Computed values

Sn at the Cu(111)/Ti(0001) coincidence interface, substituting on the most compressed Cu site, one solute atom per 0.66 nm², matched at 4:3 surface cells, rotated by 30°, Ti strained by -0.6% and -0.6% by DFT-r2SCAN (remark: not checked against measurements; an idealized interface, with no sites tried inside the Ti) -> segregation energy ΔE_seg from a bulk Cu substitutional site (negative if bound) -0.09 eV
AlSb in F-43m, perfect screw dislocation, Burgers vector 1/2⟨110⟩, line along ⟨110⟩, lowest core structure found, dipole array with cores 21 Å apart by DFT-r2SCAN (remark: not checked against measurements; a split core, whose energy depends on the cell; the lowest core is split in two, so its energy depends on the cell) -> dislocation core energy per unit length (core radius rc = b) 0.310 eV/Å, total dislocation energy per unit length, core plus elastic 0.623 eV/Å
glassy InGaZnO4, O atom (neighbours Zn at 1.95 Å (which has 4 O), Zn at 1.97 Å (4 O), In at 2.14 Å (6 O), In at 2.28 Å (6 O)), defect-free, quenched sample 2, 1 eV broadening, energy scale calibrated to ZnO's measured peak by r2SCAN with a full core hole (remark: such values missed their lab check; a learned potential made the glass) -> O K-edge absorption onset at a cross section of 0.25 Mb 531.75 eV, E_centroid (O K-edge XAS, 528–548 eV) 538.35 eV, O K-edge XANES peak energy (peak 1 of 2) 533.5 eV, E_peak (O K-edge XAS, 2nd of 2 peaks) 537.3 eV
Hf0.5Zr0.5O2:Gd (Pca2₁, 6.25% cation-site substitution, 1.56% of O sites vacant for charge balance), (111) film at 0% biaxial strain, one quasi-random Hf15Zr15Gd2O63 cell, uniform polarization reversal with oxygen crossing the cation planes, through Pbcm by r2SCAN+rVV10 -> average displacement of the anions with respect to the cations 0.702 Å, effective charge of an anion over its travel -2.02 e
Ga0.75Sc0.25N (wurtzite), In content 12.5% of cation sites, stress-free, one quasi-random Ga30Sc12In6N48 cell by DFT (LDA) (remark: not checked against measurements) -> unit-cell edge length a 3.280 Å, lattice constant c 5.218 Å
*CH3CH2CH2C → *CH3CH2CHC + *H on the Ni/Si-terminated NiSi(111) facet by harmonic transition-state theory on RPBE//rev-vdW-DF2 -> log10 k_fwd (s⁻¹) at 200 °C 4.8, log10 k_fwd (s⁻¹) at 300 °C 6.2, log10 k_fwd (s⁻¹) at 400 °C 7.2, log10 of the reverse rate coefficient in s⁻¹ per surface site at 300 °C, for unit coverages of the reacting species 4.4
alpha-quartz SiO2 in P3221, interstitial F next to interstitial F, charge -1, spin 1/2, about C1 symmetry, nucleus: O with 2 Si at 1.63 to 1.75 Å, 2.25 Å from the atom with the most spin by DFT-HSE06 (remark: this charge is never the stable one; HSE06, which gave the structure, may spread the hole too far) -> ¹⁷O principal hyperfine coupling constant (smallest in magnitude) 15.8 MHz, intermediate-magnitude principal value of the ¹⁷O hyperfine tensor 15.9 MHz, oxygen-17 hyperfine interaction tensor eigenvalue farthest from zero -162 MHz, core contribution to the ¹⁷O Fermi contact term 49.3 MHz
gaseous MoBr2(CO)4, name: dibromotetracarbonylmolybdenum by ωB97X-D3(BJ) -> zero-point energy 0.927 eV
gaseous RuF2Cl2, name: dichlorodifluororuthenium by ωB97M-V without VV10//ωB97X-D3(BJ) (remark: not checked against measurements; a ground state's spin is unsure) -> static isotropic electronic polarizability α_iso 10.3 Å³
adsorbed MoCl5 on Mo(110) with preadsorbed Cl at 8.0 atoms/nm², 1.12 nm² cell by r2SCAN+rVV10//rev-vdW-DF2 (remark: the same calculation in rev-vdW-DF2 missed its lab check on clean surfaces; the layer rearranges into a higher form than its reference, and a lower one may exist; an adsorbed state may be short-lived; it may split as it lands; it binds differently on the clean surface) -> adsorption energy difference from the bare surface (positive if weaker) 5.34 eV
gas-phase reaction SiH3(OiPr) → SiH3 + OiPr by PBE0-D3(BJ) -> interatomic distance from silicon to the oxygen atom of the leaving ligand in the reactant 1.640 Å, sum of Wiberg-Mayer bond orders to the leaving ligand 0.80, relaxed force constant of the dissociating bond 474 N/m, Q_Bader(L), L = leaving ligand, reactant geometry -0.82 e, ΔE_elec for dissociation into unrelaxed fragments 460 kJ/mol
aqueous conversion of [Fe(C2H4NO2)(H2O)4]²⁺ (octahedral, sextet, ligand bound by 1 O on N and 1 carbonyl O, protonated at amide N) to [Fe(C2H4NO2)(H2O)5]²⁺ (pentagonal bipyramidal, sextet, ligand bound by 1 O on N and 1 carbonyl O, protonated at amide N), balanced by liquid water; ligand, in any protonation state: acetohydroxamate by r2SCAN-D4/SMD//B3LYP-D4 with no outer waters (remark: not checked against measurements) -> standard Gibbs energy change at 25 °C 16.1 kJ/mol
adatom of Cl on free-standing puckered monolayer GeS by rev-vdW-DF2 (remark: not checked against measurements) -> E_f(q = 0), Cl2 gas reference -0.73 eV
gaseous InCl2(OH2), name: aquadichloroindium by ωB97M-V//ωB97X-D3(BJ) (remark: not checked against measurements) -> vertical ionisation energy (VIE) 8.60 eV, IE_ad 7.24 eV, electron affinity at the fixed neutral geometry 2.25 eV, electron affinity (adiabatic) 3.17 eV, vertical electron detachment energy of the anion 3.99 eV
Cu substituting for Co at the Σ11 (113)[1-10] symmetric tilt grain boundary in fluorite CoSi2, 2.13 solute atoms per nm² by DFT-r2SCAN (remark: the solute's site lies off the boundary plane) -> shortest Cu-Si contact 2.34 Å, shortest Cu-Co contact 2.66 Å, expansion normal to the boundary relative to the clean boundary 0.02 Å
reaction Cu(dmap)2(g) + H2(g) → Cu(s) + 2 Hdmap(g), Hdmap: 1-dimethylamino-2-propanol, dmap: 1-dimethylamino-2-propoxide by optB88-vdW//rev-vdW-DF2 (remark: this method missed its lab check, putting depositions too far uphill) -> ΔE_rxn (electronic) -1.33 eV, ΔrG at 200 °C, pi = 1 bar for every gas -1.46 eV, ΔrG at 300 °C, pi = 1 bar for every gas -1.53 eV, ΔrG at 400 °C, pi = 1 bar for every gas -1.59 eV
gas-phase reaction of Nb((CH3)3CN)(N(CH3)2)3 with SiH4 to form the addition product Nb((CH3)3CNH)(N(CH3)2)3(SiH3) by PW6B95-D3(BJ)//ωB97X-D3(BJ) (remark: not checked against measurements) -> enthalpy of the singlet transition state relative to the separated reactants at 298 K 121.4 kJ/mol
TiN(100) (clean surface), reaction phenol → C6H5O* + H* (by C-H scission, on the surface's metal atoms), 1.16 nm² cell by RPBE//r2SCAN+rVV10 (remark: r2SCAN+rVV10 missed its lab check on barriers) -> transition-state energy relative to the adsorbed state 1.58 eV, ETS − E(separated reactants) 1.93 eV
Sn substituting for one Ru atom at a depth of 4.2 Å in Ru(0001) by RPBE on rescaled rev-vdW-DF2 geometries (remark: the same calculation in rev-vdW-DF2 missed its lab check on pure metals) -> E_f(Sn_Ru) with μ_Sn from solid α-Sn and μ_Ru from solid Ru 0.84 eV
gaseous Zn(O2CH), name: (formato)zinc by binary-encounter-Bethe (BEB) theory on Hartree-Fock orbitals with an ωB97M-V threshold (remark: not checked against measurements) -> electron-impact TICS at 10 eV 0.200 Å², electron-impact TICS at 12 eV 0.450 Å², electron-impact TICS at 15 eV 1.03 Å², electron-impact TICS at 20 eV 2.20 Å², electron-impact TICS at 30 eV 4.23 Å², electron-impact TICS at 50 eV 6.22 Å²
iron cluster (n = 5) on a monolayer WSe2 support, unreacted with the surface by r2SCAN+rVV10 (remark: this method missed its lab check) -> energy of the heaped or upright form less the flat-lying form -1.00 eV
the gas-phase reaction GeCl3(NiPr2) → GeHCl3 + iPrN=CMe2 by ωB97M(2)//PBE0-D3(BJ) (remark: not checked against measurements) -> enthalpy of activation, ΔH‡, at T = 298 K for one step 266.5 kJ/mol
rock salt GaN with Dy on 16.7% of the cation sites, stress-free, one quasi-random Ga40Dy8N48 cell by r2SCAN+rVV10 -> cell volume per cation 21.78 Å³
Cl_ad on free-standing ML phosphorene by DFT-HSE06 (remark: not checked against measurements) -> E_f(q = 0), Cl2 gas reference -0.05 eV
La substituting for Hf at the 180° domain wall on (100) in ferroelectric orthorhombic (Pca2_1) HfO2, with the tetragonal pattern kept and the polar layers in register, charge -1, defect at (0, 0, 0) of the non-polar parent's cell, one defect per 51 Å² of wall by r2SCAN+rVV10 (remark: not checked against measurements; uncorrected for its images' field, which can attract the wall) -> absolute difference in defect energy between the two domains 0.008 eV
the gas-phase dissociative electron attachment e⁻ + GeH3(iBu) → GeH3 + iBu⁻ by PBE0-D3(BJ)//ωB97X-D3(BJ) (remark: not checked against measurements) -> minimum energy thermochemically required for the reaction at 0 K 3.17 eV
m-O2Zr, rhenium atom occupying a zirconium lattice site, in its lowest form at each charge by DD-r2SCAN (remark: the supercell may bias an open shell's anisotropy; not checked against measurements) -> lowest diagonal component of the elastic dipole tensor in its principal axes, for charge state +2 and a Fermi level at the valence band edge (positive if it swells the crystal) -14.2 eV, intermediate principal value of the force dipole tensor (elastic dipole, positive for dilation of the crystal) in the +2 charge state, EF at the valence band top -6.6 eV, highest principal component of the elastic dipole tensor, P_max (charge state +2, Fermi level at the valence band maximum, positive for expansion of the host) -3.5 eV
Hf0.5Zr0.5O2:Nd (12.5 cat%) in the monoclinic P21/c phase with compensating V_O on 3.12% of sites, stress-free, one quasi-random Hf14Zr14Nd4O62 cell by DFT-PBEsol (remark: not checked against measurements) -> energy referenced to the polar Pca21 structure -21.7 meV per formula unit
gas-phase dissociation MgMeCl⁺ → MgMe + Cl⁺ by ωB97M-V//ωB97X-D3(BJ) (remark: not checked against measurements) -> fragmentation energy at 0 K 8.66 eV
Si(111), with one F on each top Si atom, etch step (*Si)2SiF2 + F2(g) → (*Si)SiF3 + *SiF (F2 breaking the Si-Si back bond; once the site has reacted with 1 F2), 1.15 nm² cell by r2SCAN+rVV10 (remark: a ligand bridges two atoms, which the equation doesn't show; an adsorbed atom starts beneath the surface; other bonds change too) -> zero-point energy correction to the reaction energy, from separated reactants to product 0.06 eV
the gas-phase dissociative ionization e⁻ + GeMe(OMe)3 → GeMe(OMe)2 + OCH3⁺ (rearranged) + 2 e⁻ by PBE0-D3(BJ)//ωB97X-D3(BJ) (remark: not checked against measurements) -> minimum energy thermochemically required for the reaction at 0 K 11.08 eV
unimolecular gas-phase decomposition of the rearranged SiBr2I2 monocation to SiBrI2 + Br⁺ by ωB97M-V//ωB97X-D3(BJ) (remark: not checked against measurements) -> fragmentation energy at 0 K 6.00 eV